DFT results

- Ca2Hf3O8 [C2/m, No. 12]: PBE0 theoretical direct band gap 6.74 eV, theoretical band gap with SOC 6.60 eV, calculated density 6.71 g/cc, decomposition energy (negative if stable) 46 meV atom⁻¹
- Pb8U3Te5O32 [P-1, No. 2]: DFT-HSE06 formation energy from the elements -1.6 eV per atom
- Li4Cu2Ag3 [P-1, No. 2]: DFT-r2SCAN B_0 60 GPa
- InGa2N3 [Cmc2_1, No. 36]: DFT-HSE06 theoretical energy band gap 2.2 eV
- ordered CdSe0.25S0.75 [Pmn2_1, No. 31]: BSE on r2SCAN linear dichroism in S K-edge XAS 0.04 Mb, BSE core-exciton binding energy of the first S K-edge peak -1.5 eV
- ordered Hf0.2Zr0.8N [I4/m, No. 87], (0 0 1) slab: DFT-r2SCAN surface energy per unit area 1.6 J m-2
- Fe5Sn [P-3m1, No. 164]: DFT-PBEsol largest atom-resolved magnetic moment 2.44 Bohr magnetons, μ_0M 1.74 T, magnitude of the spin polarisation P at the Fermi energy 22 %, energetic preference for ferromagnetism over the lowest-lying alternative ordering 49 meV per magnetic atom
- NaBaP [P-62m]: Boltzmann equation in r2SCAN relative coherence contribution to the lattice thermal conductivity at 300 K (r2SCAN) 7.00 %, ratio of largest to smallest principal lattice thermal conductivity at 300 K from the phonon Boltzmann equation at the r²SCAN level 1.38, lowest principal lattice thermal conductivity at 300 K from the phonon Boltzmann equation with r2SCAN force constants 1.81 W m⁻¹ K⁻¹, mean phonon Γ/ω (r2SCAN, 300 K) 2.5 %, isotropic average of the lattice thermal conductivity tensor at 300 K (Boltzmann transport, r2SCAN meta-GGA) 2.04 W m⁻¹ K⁻¹